Calculated properties

When Zn₃Sc₂Os [P4/mmm, #123] is calculated with WC (remark: doubtful), the density of states within about 0.2 eV of the Fermi level is 0.363 states/eV per atom.
When Ti₃MnFe₂ [P4/mmm, #123] (at 8 GPa) is calculated with LDA, the net magnetic moment is 0.00 μB/atom.